DFT results

Within RPBE//rev-vdW-DF2, the reaction Pt(Cp)* + O* → Pt* + cyclo[CH(O)CHCHCHCH]* on Pt(111) (remark: the saddle is only one stage's, and another may be higher; a much lower path may exist; DFT didn't follow the whole path) is found to have an activation barrier from the separately adsorbed reactants of 1.87 eV. Within optB88-vdW//rev-vdW-DF2, the reaction Hf(CH3)2Cp2* + H* → Hf(CH3)Cp2* + CH4* on Hf/N-terminated HfN(100) (remark: the same calculation in rev-vdW-DF2 missed its lab check; an adsorbed state has a lower form, perhaps behind a barrier; further bonds break past the saddle) is found to have an activation barrier from the separately adsorbed reactants of 1.84 eV. the reaction Ti(Cp)* + H* → Ti* + CpH* on Si/Ti-terminated Ti5Si3(0001) was studied in optB88-vdW//rev-vdW-DF2 (remark: the same calculation in rev-vdW-DF2 missed its lab check; the program warned about an electronic state; the path's real top is probably higher; only an estimate, as no saddle converged), where its activation barrier from the separately adsorbed reactants equals 3.08 eV. the reaction Rh(MeCp)(chd)* + H* → Rh(chd)* + MeCpH* on Rh(211) (MeCpH: 1-methylcyclopentadiene, chd: 1,3-cyclohexadiene) was studied in rev-vdW-DF2 (remark: this method missed its lab check; an adsorbate's ring lies on the surface, and has nearly left its metal; the saddle is only one stage's, and another may be higher; a lower path, on which other bonds change too, may exist; DFT didn't follow the whole path), where its activation barrier from the separately adsorbed reactants equals 1.06 eV. the reaction of adsorbed (CH3)3CNH2 with adsorbed O to give adsorbed CH3C(CH2)(CH3)NH2 and adsorbed OH on Mo(110) pre-covered with 10.7 O atoms per nm² (1.12 nm² surface supercell) was studied in r2SCAN+rVV10//rev-vdW-DF2 (remark: the same calculation in rev-vdW-DF2 missed its lab check on clean surfaces' barriers; the layer has a lower arrangement that the search missed; the layer rearranges into a higher form than its reference, and a lower one may exist), where its activation barrier from the separately adsorbed reactants equals 1.52 eV and its energy of the transition state less that on the clean surface, both relative to the gas equals 0.49 eV. Within optB88-vdW//rev-vdW-DF2, the reaction Ta((CH3)3CN)(N(CH3)2)(NH)* + H* → Ta((CH3)3CN)(NH)* + HN(CH3)2* on N-terminated ε-TaN(10-11) (remark: the same calculation in rev-vdW-DF2 missed its lab check; the saddle is only one stage's, and another may be higher; DFT didn't follow the whole path) is found to have an activation barrier from the separately adsorbed reactants of 2.49 eV. Within optB88-vdW//rev-vdW-DF2, *Ni(CH2CHCH2)2 + *O → *Ni(CH2CHCH2) + *CH2CHCH2O on Ni(111) (remark: the same calculation in rev-vdW-DF2 missed its lab check; the saddle is only one stage's, and another may be higher; DFT didn't follow the whole path) is found to have an activation barrier from the separately adsorbed reactants of 1.17 eV. Within optB88-vdW//rev-vdW-DF2, the reaction RhF6* + H* → RhF5* + HF* on Si-terminated MnP-type RhSi(011) (axes b < a < c) precovered with 12.6 H per nm² (1.58 nm² cell) (remark: the same calculation in rev-vdW-DF2 missed its lab check on clean surfaces' barriers; it may split as it lands; the layer rearranges into a higher form than its reference, and a lower one may exist; only an estimate, as no saddle converged) is found to have an activation barrier from the separately adsorbed reactants of 1.39 eV. Within RPBE//rev-vdW-DF2, the reaction RuCl4* + H* → RuCl3* + HCl* on Ru(0001) precovered with 11.8 H per nm² (1.02 nm² cell) (remark: the barrier may be too high, as the path starts above the reactants' lowest state; the barrier may be too low, as DFT didn't follow the whole path; DFT didn't follow the whole path) is found to have an activation barrier from the separately adsorbed reactants of 1.90 eV. Within rev-vdW-DF2, *Ir(CH2CHCH2)2 + *O → *Ir(CH2CHCH2)(CH2CHCH) + *OH on Ir(100) (remark: this method missed its lab check) is found to have an activation barrier from the separately adsorbed reactants of 0.79 eV. Within r2SCAN+rVV10//rev-vdW-DF2, the reaction Si3H8* + F* → SiH3SiH2SiH2* + HF* on Ru/Si-terminated CsCl-type RuSi(110) precovered with 12.3 F per nm² (0.97 nm² surface supercell) (remark: the same calculation in rev-vdW-DF2 missed its lab check on clean surfaces' barriers; the surface itself rearranges; the layer rearranges into a lower form than its reference; an adsorbed state may be short-lived; it may split as it lands; the layer has a lower arrangement that the search missed; the barrier may be too high, as the path starts above the reactants' lowest state; may include a further rebuilding of the surface) is found to have an activation barrier from the separately adsorbed reactants of 1.00 eV. Within optB88-vdW//rev-vdW-DF2, MoO2Br2* + Si* → MoO2Br* + SiBr* on tetragonal MoSi2(112) (Si termination, precovered with 16.9 Si per nm²) (1.24 nm² surface supercell) (remark: the same calculation in rev-vdW-DF2 missed its lab check on clean surfaces' barriers; the surface itself rearranges; the layer rearranges into a lower form than its reference; the layer has a lower arrangement that the search missed) is found to have an activation barrier from the separately adsorbed reactants of 0.39 eV. Within optB88-vdW//rev-vdW-DF2, the reaction Cu(P(CH3)3)(Cp)* + H* → Cu(P(CH3)3)* + CpH* on Al/Cu-terminated η2-CuAl(001) (axes b < c < a) (remark: the same calculation in rev-vdW-DF2 missed its lab check; the saddle is only one stage's, and another may be higher; DFT didn't follow the whole path) is found to have an activation barrier from the separately adsorbed reactants of 0.63 eV. Within optB88-vdW//rev-vdW-DF2, the reaction Ni(Me-amd)* + H* → Ni* + HMe-amd* on Al-terminated Ni2Al3(10-11) (HMe-amd: N,N'-dimethylacetamidine, Me-amd: N,N'-dimethylacetamidinate) (remark: the same calculation in rev-vdW-DF2 missed its lab check) is found to have an activation barrier from the separately adsorbed reactants of 1.68 eV. Within r2SCAN+rVV10//rev-vdW-DF2, WOCl4* + Si* → WOCl3* + SiCl* on tetragonal WSi2(112) (Si termination, precovered with 14.5 Si per nm²) (1.24 nm² surface supercell) (remark: the same calculation in rev-vdW-DF2 missed its lab check on clean surfaces' barriers; the surface itself rearranges; the layer rearranges into a lower form than its reference; the search may have missed a lower arrangement of the layer; only an estimate, as no saddle converged) is found to have an activation barrier from the separately adsorbed reactants of 1.18 eV and a reverse activation barrier from the separately adsorbed products of 2.23 eV. the reaction Ni(tmeda)Cl2* + H* → Ni(tmeda)Cl* + HCl* on Al/Ni-terminated NiAl(110) precovered with 11.0 H per nm² (1.64 nm² cell, tmeda: tetramethylethylenediamine) was studied in RPBE//rev-vdW-DF2, where its activation barrier from the separately adsorbed reactants equals 1.04 eV.